Calculated properties

We ran PBEsol on Y$_{3}$AlF$_{12}$ (space group #229) (remark: doubtful: the cell and its end members may not have kept one structure) and found that its YF$_{3}$–AlF$_{3}$ mixing energy (Pm$\bar{3}$m endmembers as reference) is 57.04 meV per atom.

When YAlF$_{6}$ (space group #123) is calculated with SevenNet-l3i5 (machine-learned potential) (remark: doubtful: the cell and its end members may not have kept one structure), the YF$_{3}$–AlF$_{3}$ mixing energy (Pm$\bar{3}$m endmembers as reference) is 72.64 meV per atom.